First-principles data

La$_{2}$Nb$_{2}$N$_{5}$F (space group Cm) | r2SCANh | magnetic moment: 0.00 μB/atom
ThCr2Si2-type BaRu$_{2}$As$_{2}$ (space group I4/mmm) | DFT-r2SCAN | magnetic moment: 0.00 μB/atom